Computed values

- monoclinic In2SbAlP3As [Pm]: HSE (remark: doubtful: it includes the strain energy of another functional's geometry) E_mix (ref. In3AlP3As and Sb3AlP3As, both Amm2) 80.52 meV atom⁻¹